Computed values

tetragonal Ta4CoSi (I422, no. 97), neutral Ta-on-Si antisite defect (Ta_Si), 24-atom cell, from the pure elements | WC (remark: doubtful: it includes the strain energy of another functional's geometry) | formation energy: 4.0 eV
tetragonal Sc3Pd2Zn(110) surface (P4/mmm, no. 123), 7.0 Å film | r2SCAN (remark: doubtful) | electronic DOS in a window of about ±0.2 eV centered on the Fermi energy: 0.702 states/eV per atom
cubic TiAuCuIn (F-43m, no. 216) | MACE-MPA-0 (machine-learned potential) | Voigt–Reuss–Hill shear modulus: 32.81 GPa | polycrystalline Young's modulus (Hill): 90.20 GPa | c11: 131.7 GPa | c12: 114.1 GPa | c44: 72.33 GPa | Poisson's ratio (Hill): 0.375
LiScRhSb (F-43m), neutral Rh-on-Li antisite, 64-atom cell, from the pure elements | LDA (remark: doubtful: it includes the strain energy of another functional's geometry) | formation energy: 1.2 eV
rhombohedral Sb4SiSe2S6 (R3m, no. 160) | PBEsol | Poisson's ratio (Hill): 0.422 | longitudinal wave speed cL in a polycrystal: 3.341 km/s | S-wave velocity of the polycrystalline material: 1.228 km/s | θD from elastic constants: 140.2 K
monoclinic Nb2WS4Se2 (Cm, no. 8), isolated sheet, 1 layer | r2SCAN+D3(BJ) | theoretical VBM–CBM gap: 0.0 eV
rhombohedral Ta2W2O11 (R-3m, no. 166), isolated sheet, 1 layer | rVV10 | energy of cleavage: 0.6 J/m^2
LiAuH2 (R-3m), (11-20) surface, 4.7 Å film | r2SCAN+D3(BJ)-ATM | ionisation energy: 5.1 eV
D019 WCo3 (P63/mmc), Au substituting for Co, 1 in 18 | MACE-MPA-0 (machine-learned potential) | energy of substitution: 1.5 eV
CaRh3GaGe (P-6m2), Cu substituting for Ga, 1 in 6 | PET-OMat-S (machine-learned potential) | energy of substitution: 1.7 eV
tetragonal Ga2AlNP2 (I-4m2, no. 119) | PET-OMat-S (machine-learned potential) | formation energy: -0.3 eV per atom
Pt (Fm-3m), Mo substituting for Pt, 1 in 27 | r2SCAN+SOC | electronic DOS in a window of about ±0.4 eV centered on the Fermi energy: 1.218 states/eV per atom
trigonal ScCuSe2(11-20) surface (P3m1, no. 156), 3.9 Å film | r2SCAN+SOC | ionisation energy: 5.4 eV
tetragonal Sr2Ni4SnSb3 (P-4m2, no. 115), neutral Sn-on-Sr antisite defect (Sn_Sr), 30-atom cell | r2SCAN+rVV10 | electronic DOS in a window of about ±0.4 eV centered on the Fermi energy: 0.526 states/eV per atom
tetragonal Zr4NiSn (P4/mcc, no. 124), Cd-on-Sn substitution (Cd_Sn), 1 in 4 | mBEEF | electronic DOS in a window of about ±0.4 eV centered on the Fermi energy: 1.229 states/eV per atom
CaTlI3 (P21/m) | r2SCAN+rVV10 | mean spacing of neighbouring layers: 7.052 Å
monoclinic Cd5ZnS5Se (Cm, no. 8), As-on-S substitution (As_S) (site 1 of 5), 6.67% As | HSE06 | theoretical max. energy gap near EF: 1.076 eV | theoretical HOMO-LUMO energy gap ΔEHL: 0.414 eV | total magnetization of the cell: 1 μ_B | maximum atom-resolved spin moment: 0.316 μ_B
trigonal Hg3S2Se(11-20) surface (P3m1, no. 156), 8.4 Å film | PBEsol (remark: doubtful: the cells may differ in a second way, such as a distortion that only some of them made, so their differences needn't come from the stated change) | ionisation energy: 5.4 eV
trigonal ZrTi2Pt3Si3 (P3m1, no. 156), Ga-on-Si substitution (Ga_Si) (site 1 of 3), 1 in 12 | r2SCAN | theoretical max. energy gap near EF: 1.176 eV | theoretical HOMO-LUMO energy gap ΔEHL: 0.000 eV
rhombohedral Sc2Zn2O5 (R3m, no. 160), Pb-on-Sc substitution (Pb_Sc) (5-fold site), 1 in 8 | r2SCAN | energy of substitution: 8.7 eV
orthorhombic ScNi4Ga (Cmmm, no. 65) | HSE06 | electronic DOS in a window of about ±0.4 eV centered on the Fermi energy: 0.417 states/eV per atom
monoclinic ordered Mn2Ga0.5Al2.5 (C2/m, no. 12) | WC | electronic DOS in a window of about ±0.2 eV centered on the Fermi energy: 0.575 states/eV per atom | electron spin polarization in an energy window around EF: -28.92 % | maximum atom-resolved spin moment: 2.400 μ_B
Rh2Pt7 (P-31m) | rev-vdW-DF2 | electronic DOS in a window of about ±0.4 eV centered on the Fermi energy: 1.573 states/eV per atom
hexagonal La2PdAgGe2 (P-6m2, no. 187) | r2SCAN+SOC | electronic DOS in a window of about ±0.4 eV centered on the Fermi energy: 0.616 states/eV per atom
Na2Li2SnO4 (P-1) | PBEsol (remark: doubtful: it relaxed to a cell whose proportions differ from the given one's by over 8%) | mean atomic volume: 12 Å^3/atom
tetragonal Ca3Pd2Ag (P4/mmm, no. 123) | PET-OMat-S (machine-learned potential) | incompressibility: 46 GPa
Cs2AgPbBr6 (I4/m) | rev-vdW-DF2 (remark: doubtful: it includes the strain energy of another functional's geometry) | formation energy: -1.3 eV per atom
orthorhombic W2AlGe3 (Amm2, no. 38) | r2SCAN | formation energy: 0.0 eV per atom
trigonal CsLaPbF6 (P3, no. 143) | HSEsol | theoretical max. energy gap near EF: 6.534 eV | theoretical HOMO-LUMO energy gap ΔEHL: 6.534 eV
monoclinic LaYO4(010) surface (Cm, no. 8), 4.0 Å film | PBEsol | ionisation energy: 4.5 eV
Sc2InGa2N5 (R-3m), neutral Sc-on-Ga antisite, 40-atom cell | HSE06 | theoretical max. energy gap near EF: 2.048 eV | theoretical HOMO-LUMO energy gap ΔEHL: 2.048 eV
VRh (P4/mmm), (110) surface, 3.8 Å film | HISS | electronic DOS in a window of about ±0.2 eV centered on the Fermi energy: 0.773 states/eV per atom